a-SiC:H with 42 at.% H (modeled as Si40C44H60), one H2O molecule, at the migration bottleneck of one glass model, centred 1.56 Å from the nearest atom before gas insertion, tightest contact 1.37 Å from guest H to host H; r²SCAN on r²SCAN+rVV10 geometries (remark: not checked against measurements; the glass is a bond-switching model); ETS − E_gas for permeation (TS: highest point of the easiest path through the glass, gas: free-gas reference state) 1.43 eV; energy barrier for diffusion along the easiest path through the glass (highest point minus lowest-energy site) 1.51 eV